Q: What does r²SCAN give for Na4O12SbTa3 (space group P-1)?
A: The energy of mixing from NaTaO3 and NaSbO3 in the Pnma structure is -7.611 meV/atom.